DFT results

formula  space group  case  method  remark  highest phonon wavenumber at q = 0 (without LO–TO splitting) [cm⁻¹]
Ti5Cu  Cmmm  -  HISS  without LO-TO splitting  291
A15 Ta3Au  -  +1% strain along [001], no Poisson relaxation  r2SCAN  without LO-TO splitting  224
YAlPAs  R3m  -  r2SCAN  without LO-TO splitting  425
Bi2O2Se (bismuth oxyselenide)  I4/mmm  external pressure of 2.5 GPa  r2SCAN  without LO-TO splitting  449
NbRu2Al  Fm-3m  +1.5% strain along [111], no Poisson relaxation  HSE06  without LO-TO splitting  308
FrPb2F5  I4/mmm  -  HSE06  without LO-TO splitting  284
Cd4Zn3S6Se  R3m  biaxial ε∥ = +0.5%, (0001) plane  PBEsol  without LO-TO splitting  329
Cd2Hg3S2Te3  R3m  -  LDA  without LO-TO splitting  284
AgCuAl2S4  I-42m  -  r2SCAN  without LO-TO splitting  454
CdHg3ZnTe5  Imm2  external pressure of 2 GPa  PBEsol  without LO-TO splitting  181
BaGeF6  Fm-3m  -  PBEsol  without LO-TO splitting  621
ScSeCl  F-43m  -  SevenNet-0+D3(BJ) (machine-learned potential)  without LO-TO splitting  191
Li2ScGaS4  I-4  -  r2SCAN+D3(BJ)-ATM  without LO-TO splitting  374
Cd5S2Se3  R3m  biaxial ε∥ = +1%, (0001) plane  r2SCAN  without LO-TO splitting  286
In2Ga3N5  Imm2  -  PBEsol  without LO-TO splitting  660
Cu2Bi2O2SSe  P4mm  -  r2SCAN+D3(BJ)  without LO-TO splitting  439
I2Br  C2  uniaxial strain ∥ [010]: +1%  HSE06+D3  doubtful: it relaxed to a cell whose proportions differ from the given one's by over 8%; without LO-TO splitting  178
TiMo7  P4/mmm  -3% biaxial strain in the (001) plane  PBEsol  without LO-TO splitting  325
BaSr2CaTe4  P2/m  -0.5% biaxial strain in the (100) plane  r2SCAN  without LO-TO splitting  167
SrCuSeF  P4/nmm  +1% uniaxial strain along [110]  PET-OMAD-S (machine-learned potential)  without LO-TO splitting  298
In3Ga2P2Sb3  R3m  -  LDA  without LO-TO splitting  320
SrPb2Bi  P4/mmm  biaxially strained by +1.6% in the (110) plane, cell otherwise fixed  HSE06  without LO-TO splitting  122
In3Al3NP5  P3m1  -  N12  without LO-TO splitting  517
L12-ordered Fe3Pt  -  biaxial ε∥ = +1.2%, (110) plane  MEAM (force field)  without LO-TO splitting  227
LaInSe3  Pnma  -  PBEsol  without LO-TO splitting  202
Cd3Hg2Te5  I-4m2  -  PBEsol  without LO-TO splitting  155
Sr3Ga2SnSi  Imm2  +0.75% [001]/[100] shear strain  r2SCAN  without LO-TO splitting  268
CaMgGe2Al  I-4m2  -  PBEsol  without LO-TO splitting  302
PbGe4S2Se3  R3m  -  r2SCAN  without LO-TO splitting  257
Nb2Pt3  Immm  -  r2SCAN  without LO-TO splitting  219
V2MnFeRu4  I4/mmm  -  PET-OMat-S (machine-learned potential)  without LO-TO splitting  274
TaPtSi  Pnma  -  PBEsol  without LO-TO splitting  434